First-principles data

According to rev-vdW-DF2, an ordered monolayer of the amine C18H39N (R-NH2 → RNH2*, R = octadecyl) on (111) face of bare silver (5.56 molecules per square nanometre, with 2 in the computational cell) (remark: this kind of calculation missed its lab check; not every molecule is bonded to the surface) has a monolayer thickness (from the uncoated surface's top atom to the molecules', not counting H) of 24.1 Å. According to r2SCAN molecular dynamics, one impact of a neutral 25 eV Ar atom on α-cristobalite SiO₂(101) with trimethylsiloxy and OH coverages of 2.4 and 2.4 nm⁻² (incident along the normal, on a line that passes 1.79 Å from H 0.4 Å above the top and 1.19 Å from H 0.1 Å below the top, slab at 0 K) (remark: the total energy wasn't well conserved; one trajectory, not a mean) has a kinetic energy of the atoms that stay (at the run's end, after 445 fs) of 5.08 eV, a gain in potential energy (at the run's end, after 445 fs) of 5.66 eV and an energy carried off by the damping that stands for the surrounding solid (at the run's end, after 445 fs) of 14.24 eV. At the ωB97X-D3(BJ) level, gaseous VEt3(OH) (name: triethyl(hydroxo)vanadium) shows a highest Hirshfeld spin population on one ethyl ligand of 0.00 and a Hirshfeld spin population on the hydroxo ligand of 0.01. According to RPBE ΔSCF on r2SCAN+rVV10 geometries, a C atom (bonded to 3 H and C; 2.8 Å above the adsorbate-free surface's top heavy atom) of intact adsorbed dicobalt hexacarbonyl tert-butylacetylene on clean (111) surface of copper (at a coverage of 0.67/nm²) (remark: not checked against measurements; partly dissociated, with a bond stretched by over 18%) has a core-level C 1s binding-energy shift (relative to C bonded to 3 H and C in gaseous CCTBA, after adding the adsorbate-free surface's work function) of -1.84 eV. According to HSE, Sc on Ga's site next to a vacancy of N in wurtzite GaN (P63mc) (charge -1, spin 1, about Cs symmetry, nucleus: Sc with 3 N at 2.11 to 2.13 Å, part of the defect and with the most spin) (remark: transition-metal guests' couplings missed their lab check; the ground state is unsure; the orbital term is left out, and may be large) has an isotropic ⁴⁵Sc hyperfine coupling a of 2.85 MHz and an axial ⁴⁵Sc hyperfine coupling b (A∥ = a + 2b) of -5.62 MHz. According to HSE, a pair made of magnesium substituting for indium and aluminum substituting for indium in c-In₂O₃ (charge 0, spin 1/2, on the In site with 6 O at a mean 2.18 Å and the In site with 6 O at a mean 2.19 Å, about C1 symmetry, nucleus: In with 6 O at 2.10 to 2.26 Å, 3.93 Å from the atom with the most spin) (remark: a lower, rearranged state exists; the isotropic part lacks core polarization) has an isotropic ¹¹⁵In hyperfine coupling a of -30.9 MHz and an axial ¹¹⁵In hyperfine coupling b (A∥ = a + 2b) of 0.25 MHz. At the r²SCAN level, an interstitial Fe atom in fluorinated silicate glass (SiOF) containing 7% F (charge state +1, ground-state site in each structural model, averaged over models) (remark: this method missed its lab check; the glass is a bond-switching model) shows a distance from Fe to its nearest atom of 1.99 Å. At the binary-encounter-Bethe (BEB) theory on G0W0 levels//ωB97X-D3(BJ) level, gaseous Ta(OMe)2 (name: dimethoxotantalum) (remark: not checked against measurements; a ground state's spin is unsure) shows an electron-impact ionization rate coefficient (Maxwellian electrons, kT = 2 eV) of 1.9e-15 m³/s, an electron-impact ionization rate coefficient (Maxwellian electrons, kT = 3 eV) of 8.7e-15 m³/s, an electron-impact ionization rate coefficient (Maxwellian electrons, kT = 5 eV) of 3.6e-14 m³/s and an electron-impact ionization rate coefficient (Maxwellian electrons, kT = 10 eV) of 1.4e-13 m³/s.